DFT results

TaTiSiC3 (No. 156) was studied in SCAN+rVV10, where its ΔE_f equals -0.14 eV per atom.
Within r2SCAN, Cr2Mn3Al intermetallic (No. 123) (+1.5% biaxial strain in the (001) plane) is found to have a wavenumber of the lowest-lying optical phonon at the Brillouin zone centre (negative if imaginary) of 99.85 cm-1.
HfIrCuAl intermetallic (No. 216) was studied in MACE-MPA-0 (machine-learned potential), where its B_0 equals 177 GPa.
Within PBEsol, ordered Ge0.3Si0.7 (No. 119) is found to have a B_0 of 86 GPa.
Within r2SCAN, V3Al intermetallic (No. 123) (-1.6% biaxial strain in the (100) plane) is found to have a wavenumber of the lowest-lying optical phonon at the Brillouin zone centre (negative if imaginary) of 184.7 cm-1.
Within PBEsol, L12 tantalum trialuminide is found to have an electronic density of states near the Fermi level (within about 0.2 eV) of 0.547 states/eV per atom, an average v_F of 5.698 10⁵ m/s, a free-carrier plasma energy averaged over all directions of 6.224 eV and a direction-averaged resistivity scaling figure of merit (ρ_0λ) of 8.726 10⁻¹⁶ Ω m².
Within PET-OMat-S (machine-learned potential), Cu2SnSeTe2 (No. 36) (remark: without LO-TO splitting) is found to have a maximum zone-center phonon frequency (no LO-TO splitting) of 181 cm-1.
Within OFR2, BaPtSn3 intermetallic (No. 107) is found to have an electronic density of states near the Fermi level (within about 0.2 eV) of 0.342 states/eV per atom.
ordered Mg0.25Zn0.75S0.25Te0.75 (No. 38) was studied in PBEsol, where its volume per atom equals 26.8 Å^3/atom.
Within AFQMC, strontium tin telluride (SrSnTe2) (No. 8) is found to have an energy of cohesion of 3.574 eV per atom.
ScGaAl2N4 (Pmm2) (+1% biaxial strain in the (001) plane) was studied in PBEsol, where its volume per atom equals 11.7 Å^3/atom.
Experiment gives BaTiO3 (perovskite, P4mm) a band gap of 3.3 eV (approximate). rhombohedral barium titanate (No. 160) was studied in GW (G0W0 from PBE), where its theoretical band-gap energy equals 3.80 eV.